{"compound": "FeCoSi", "space_group": "C2/m", "method": "r²SCAN", "density [g/cm³]": 7.38, "energy above competing phases [meV/atom]": 79, "cohesive energy [eV/atom]": 5.00, "states at Fermi level [per eV per atom]": 0.47}
{"compound": "Fe5Al3", "space_group": "Im-3m", "method": "r²SCAN", "largest atomic moment [μB]": 2.77, "magnetisation [T]": 1.41, "size of the spin polarisation at Fermi level [%]": 50, "lead of parallel spins over the best other order [meV per magnetic atom]": 23}
{"compound": "CaAuGa", "space_group": "Pnma", "method": "PBEsol", "calculated band gap [eV]": 0.0}
{"compound": "rock-salt ScN", "space_group": "Fm-3m", "method": "r²SCAN", "lattice thermal conductivity in its best direction at 300 K by the Boltzmann equation in r2SCAN [W/(m K)]": 39.35}
{"compound": "BiCuTe2", "space_group": "Pnma", "system": "temperature: 600, carriers: electrons, doping: 19", "method": "AMSET, without screening, in r2SCAN with spin-orbit coupling", "mobility of electrons at 600 K by AMSET [cm²/(V s)]": 21, "Seebeck coefficient with 10¹⁹ electrons per cm³ at 600 K by AMSET [μV/K]": -134, "peak power factor with electrons at 600 K by AMSET [μW/(cm K²)]": 27.7}
{"compound": "NbMoTe4", "space_group": "P-6m2", "method": "optB86b-vdW", "volume [Å³/atom]": 26}
{"compound": "Ca3AlN3", "space_group": "P21/c", "method": "r²SCAN", "Debye mean of the sound speeds [km/s]": 4.60, "highest sound speed in any direction [km/s]": 8.05, "lowest sound speed in any direction [km/s]": 3.30, "acoustic impedance of a polycrystal [MRayl]": 23.2, "least lattice thermal conductivity at 300 K by Cahill's model [W/(m K)]": 1.19}
{"compound": "Cs2NaMoBr6", "space_group": "Fm-3m", "method": "r2SCAN+U+rVV10", "volume [Å³/atom]": 33}